Computed values

With HSE06 on r²SCAN+rVV10 geometries, we obtain for Y,Ge-codoped polar orthorhombic (Pca2_1) Hf0.5Zr0.5O2 with Y on 6.25% and Ge on 3.12% of the cation sites and compensating vacancies on 1.56% of the O sites (stress-free, one quasi-random Zr15Hf14Y2GeO63 cell, uniform polarization reversal with the polar and spacer layers swapping roles) a calculated energy gap (at the transition state) of 5.2 eV. With HSE06 on r²SCAN+rVV10 geometries, we obtain for wurtzite Al0.67Sc0.33N with 6.25% Be on the cation sublattice compensated by V_N on 2.08% of N sites (stress-free, one quasi-random Al29Sc16Be3N47 cell, uniform polarization reversal through the layered hexagonal structure) a calculated energy gap (at the transition state) of 1.6 eV. Calculations on monoclinic (P21/c) HfO2 with Zr on 50% of cation sites, the dopants filling adjacent cation planes in turn, normal to the polar phase's b axis (stress-free, Hf16Zr16O64 cell) with HSE06 on r²SCAN+rVV10 geometries yield a calculated energy gap (counting any defect levels) of 5.4 eV. Calculations on α-PbO2-structured TiO2 with 1 Ti replaced by Ca and 2 O replaced by F in a cell of 16 formula units (lowest arrangement found, stress-free, space group C2) with HSE06 on r²SCAN+rVV10 geometries (remark: not checked against measurements; the α-PbO2-type cell's phonons weren't tested) yield a calculated energy gap of 4.3 eV. With HSE06 on r²SCAN+rVV10 geometries, we obtain for polar o-HfO2 with 3.12% of the cations replaced by Ba and 1.56% of the O sites left vacant as compensation ((111) film at +1% biaxial strain, one quasi-random Hf31BaO63 cell, lowest unconstrained path found for polarization reversal in 32 formula units) a calculated energy gap (at the transition state) of 5.7 eV. Calculations on bismuth-doped HfO2, monoclinic P21/c polymorph, 6.25% cation-site substitution, 1.56% of O sites vacant as compensation (stress-free, one quasi-random Hf30Bi2O63 cell) with DFT (PBEsol) (remark: not checked against measurements) yield a calculated energy gap (counting any defect levels) of 2.5 eV. Calculations on the tetragonal (P42/nmc) phase of ZrO2 doped with Zn on 3.12% of cation sites, with 1.56% of the O sites vacant for charge compensation (clamped to the polar phase's (001) plane at -2% biaxial strain, in its own lowest orientation, one quasi-random Zr31ZnO63 cell) with DFT-LDA (remark: not checked against measurements) yield a calculated energy gap (counting any defect levels) of 3.8 eV. With HSE06 on r²SCAN+rVV10 geometries, we obtain for wurtzite GaN with Zn on 16.7% of the cation sites and Ti on 16.7% of the cation sites (stress-free, one quasi-random Ga32Zn8Ti8N48 cell, lowest unconstrained path found for polarization reversal in 48 formula units) a calculated energy gap (at the transition state) of 2.5 eV. Calculations on La-doped wurtzite AlN (16.7% of cations replaced), dopants in full columns along [0001] (stress-free, Al40La8N48 cell) with HSE06 hybrid DFT (remark: this method missed its lab check) yield a calculated energy gap (counting any defect levels) of 3.7 eV. Calculations on CaTiO3 with the perovskite structure ((001) film clamped to the lattice of SrVO3, space group P21/m) with DD-PBE0 on r²SCAN+rVV10 geometries (remark: not checked against measurements) yield a calculated energy gap of 3.9 eV. With DFT (PBEsol), we obtain for monoclinic (P21/c) Hf0.5Zr0.5O2 with Ti on 6.25% of the cation sites (clamped to the polar phase's (001) plane at -3% biaxial strain, in its own lowest orientation, one quasi-random Hf15Zr15Ti2O64 cell) (remark: not checked against measurements) a calculated energy gap (counting any defect levels) of 3.1 eV. With HSE06 on r²SCAN+rVV10 geometries, we obtain for SrTiO3 (perovskite, 8 f.u. cell, 3 Ca in place of Sr) (one quasi-random cell, stress-free, space group Pm) (remark: not checked against measurements) a calculated energy gap of 3.7 eV. With DD-PBE0 on r²SCAN+rVV10 geometries, we obtain for rutile TiO2 with 1 Al for Ti and 1 Ta for Ti in 8 formula units (lowest arrangement found, (101) film clamped to the lattice of RuO2, space group P1) (remark: not checked against measurements; for one orientation of the dopants) a calculated energy gap of 3.4 eV. With DD-PBE0 on r²SCAN+rVV10 geometries, we obtain for anatase TiO2 with 2 Bi for Ti and 1 O vacancy in 16 formula units (lowest arrangement found, stress-free, space group P-1) (remark: not checked against measurements; the anatase cell is partly reconstructed) a calculated energy gap of 3.1 eV. With HSE06 on r²SCAN+rVV10 geometries, we obtain for monoclinic (P21/c) HfO2 with Lu on 6.25% of the cation sites and compensating vacancies on 1.56% of the O sites (clamped to the polar phase's (001) plane at 0% biaxial strain, in its own lowest orientation, one quasi-random Hf30Lu2O63 cell) (remark: not checked against measurements) a calculated energy gap (counting any defect levels) of 5.2 eV. Calculations on an untwisted (0°) bilayer of PtSe2 atop HfS2 with the stacking sequence AbC AbC (sites lettered from the bottom, anions in capitals, strained to a common lattice) with DFT-LDA (remark: not checked against measurements) yield a calculated energy gap of 0.3 eV. With DFT-LDA, we obtain for Si-substituted ZrO2 with the tetragonal P42/nmc structure and an Si cation fraction of 3.12% (stress-free, one quasi-random Zr31SiO64 cell) (remark: not checked against measurements) a calculated energy gap (counting any defect levels) of 4.0 eV. With HSE06 on r²SCAN+rVV10 geometries, we obtain for HfO2, polar orthorhombic phase (Pca21) ((011) film at -3% biaxial strain, uniform polarization reversal with oxygen crossing the cation planes, through Pbcm) a calculated energy gap (at the transition state) of 6.1 eV. Calculations on the polar Pca2₁ phase of ZrO2 with 6.25 cat.% In and 6.25 cat.% Ta (stress-free, one quasi-random Zr28In2Ta2O64 cell) with DFT (PBEsol) (remark: not checked against measurements) yield a calculated energy gap (counting any defect levels) of 3.7 eV. With DFT (PBEsol), we obtain for h-BN-like ZnO with 41.7% Cd substitution on the cation sublattice, layers constrained to be planar (stress-free, one quasi-random Zn28Cd20O48 cell) (remark: the same calculation in HSE06 missed its lab check) a calculated energy gap (counting any defect levels) of 0.2 eV. With r²SCAN+rVV10, we obtain for the 180° domain wall on the (10-10) plane in wurtzite GaP (the zigzag inversion boundary IDB*, at -3% biaxial strain across the polar axis) (remark: not checked against measurements; small changes of the gap are unreliable) a calculated energy gap (of a single domain, on the supercell's k-mesh) of 1.5 eV, a calculated energy gap (with the walls, on the supercell's k-mesh) of 1.6 eV, a VBM shift relative to a single domain of -0.03 eV and a conduction band offset relative to a single domain of 0.02 eV. With HSE06 on r²SCAN+rVV10 geometries, we obtain for non-polar orthorhombic (Pbcn) Hf0.5Zr0.5O2 with Si on 18.8% of the cation sites (stress-free, one quasi-random Hf13Zr13Si6O64 cell) (remark: not checked against measurements) a calculated energy gap (counting any defect levels) of 5.5 eV. With HSE06 on r²SCAN+rVV10 geometries, we obtain for Pca2₁ Hf0.5Zr0.5O2 with 12.5% Ce on the cation sites (stress-free, one quasi-random Hf14Zr14Ce4O64 cell, lowest unconstrained path found for polarization reversal in 32 formula units) (remark: the saddle is unconfirmed) a calculated energy gap (at the transition state) of 4.0 eV. With DD-PBE0 on r²SCAN+rVV10 geometries, we obtain for SrTiO3 (perovskite, 8 f.u. cell, 7 Sn in place of Ti) (one quasi-random cell, stress-free, space group P-1) (remark: not checked against measurements) a calculated energy gap of 4.6 eV. With HSE06 on r²SCAN+rVV10 geometries, we obtain for magnesium-doped wurtzite ZnO (16.7% of cation sites) (stress-free, one quasi-random Zn40Mg8O48 cell, uniform polarization reversal through the layered hexagonal structure) a calculated energy gap (at the transition state) of 3.0 eV. Calculations on the tetragonal (P42/nmc) phase of Hf0.5Zr0.5O2 doped with Ca on 6.25% of cation sites, with 3.12% of the O sites vacant for charge compensation (clamped to the polar phase's (111) plane at -2% biaxial strain, in its own lowest orientation, one quasi-random Hf15Zr15Ca2O62 cell) with r2SCAN meta-GGA (remark: not checked against measurements; the tetragonal cell is distorted, and is tetragonal only on average) yield a calculated energy gap (counting any defect levels) of 4.3 eV. Calculations on polar o-Hf0.5Zr0.5O2 with 3.12% of the cations replaced by Ba and 1.56% of the O sites left vacant as compensation ((001) film at -2% biaxial strain, one quasi-random Zr16Hf15BaO63 cell) with DFT (PBEsol) (remark: not checked against measurements) yield a calculated energy gap (counting any defect levels) of 3.9 eV. Calculations on monoclinic (P21/c) Hf0.25Zr0.75O2 with Ce on 6.25% of the cation sites (stress-free, one quasi-random Zr23Hf7Ce2O64 cell) with DFT-LDA (remark: not checked against measurements) yield a calculated energy gap (counting any defect levels) of 2.2 eV. Calculations on LaLuO3 with the perovskite structure ((001) film at +3% biaxial strain, space group P21/m) with DD-PBE0 on r²SCAN+rVV10 geometries (remark: not checked against measurements; 4f levels left out) yield a calculated energy gap of 6.8 eV. Calculations on tetragonal (P42/nmc) HfO2 with La on 3.12% of the cation sites and Ta on 3.12% of the cation sites (stress-free, one quasi-random Hf30LaTaO64 cell) with HSE06 hybrid DFT (remark: not checked against measurements; the tetragonal cell is distorted, and is tetragonal only on average) yield a calculated energy gap (counting any defect levels) of 5.7 eV. Calculations on Si-doped polar orthorhombic (Pca2_1) HfO2 with Si on 3.12% of the cation sites and uncompensated vacancies on 1.56% of the O sites (stress-free, one quasi-random Hf31SiO63 cell) with DFT-LDA (remark: not checked against measurements) yield a calculated energy gap (counting any defect levels) of 1.2 eV. Calculations on Pca2₁ HfO2 with 3.12% Ti on the cation sites (stress-free, one quasi-random Hf31TiO64 cell, uniform polarization reversal with oxygen crossing the cation planes, through Pbcm) with HSE06 on r²SCAN+rVV10 geometries yield a calculated energy gap (at the transition state) of 4.8 eV.